HSE06 on r2SCAN+rVV10 geometries run on hexagonal BaSnO3 with 4H stacking, under stress-free conditions (remark: not checked against measurements; the 4H hexagonal cell's phonons weren't tested) finished: total energy with respect to the perovskite phase = 346.1 meV per formula unit
HSE06 on r2SCAN+rVV10 geometries run on KTaO3 (ilmenite type), under stress-free conditions (remark: not checked against measurements; the ilmenite-type cell's phonons weren't tested) finished: total energy with respect to the perovskite phase = 81.5 meV per formula unit
HSE06 on r2SCAN+rVV10 geometries run on NaNbO3 (ilmenite type), under stress-free conditions (remark: not checked against measurements; the ilmenite-type cell's phonons weren't tested) finished: total energy with respect to the perovskite phase = -50.2 meV per formula unit
HSE06 on r2SCAN+rVV10 geometries run on hexagonal SrTiO3 with 4H stacking, under stress-free conditions (remark: not checked against measurements; the 4H hexagonal cell's phonons weren't tested) finished: total energy with respect to the perovskite phase = 389.4 meV per formula unit